Within PBE, lithium gold germanide (Li2AuGe) (F-43m, No. 216) is found to have a crystal density of 7.75 g/cc, an energy relative to competing phases of -41 meV/atom, a cohesive energy of 2.99 eV/atom and a density of states at the Fermi level of 0.26 per eV per atom.